Simulation summary

According to DFT (r2SCAN), a Pd substitutional on B (PdB) in zinc-blende boron nitride (remark: the spin is unsure) has a local moment on the Pd atom (charge 0, in its PAW sphere) of 1.30 μB, a local moment on the Pd atom (charge -1, in its PAW sphere) of 0.95 μB and a local moment on the Pd atom (charge -2, in its PAW sphere) of 0.51 μB.
According to DFT (r2SCAN), Pd on Al's site in GaAl7N8 (space group Cm) (an ordered alloy, on the 2a site with 4 N neighbours at a mean 1.90 Å) (remark: the spin is unsure) has a local moment on the Pd atom (charge +2, in its PAW sphere) of 0.40 μB, a local moment on the Pd atom (charge +1, in its PAW sphere) of 0.81 μB, a local moment on the Pd atom (charge 0, in its PAW sphere) of 1.34 μB, a local moment on the Pd atom (charge -1, in its PAW sphere) of 1.06 μB and a local moment on the Pd atom (charge -2, in its PAW sphere) of 0.60 μB.
According to DFT (r2SCAN), a Pd substitutional on Hf (PdHf) in hafnium zirconate (space group No. 4) (an ordered alloy) (remark: the spin is unsure) has a local moment on the Pd atom (charge -1, in its PAW sphere) of 0.62 μB and a local moment on the Pd atom (charge -3, in its PAW sphere) of 0.78 μB.